IrAl in Pm-3m, slip by 1/2[1-11] on (110), under 3% tensile strain along the plane's normal, counting the work against that constant stress / LDA on r2SCAN geometries (remark: not checked against measurements) / generalised stacking fault energy at complete slip, with relaxation restricted to the normal direction 984 mJ/m²
non-crystalline SiO2 with 4.1 surface OH groups per square nanometer, reaction O-[C3H9Si]* + MoOF4 → O-MoOF3* + [C3H9Si]F at a full inhibitor layer of (dimethylamino)trimethylsilane (bound by SiMe3(NMe2) + H* → SiC3H9* + C2H7N; 2.8 per nm²), 1.45 nm² periodic slab model / ωB97M-V//r2SCAN+rVV10 (remark: not checked against measurements; an unconfirmed saddle; one patch of a glass that a learned potential made; the slab has a lower form) / apparent activation energy relative to the separated reactants 0.51 eV / activation energy from the adsorbed state 1.00 eV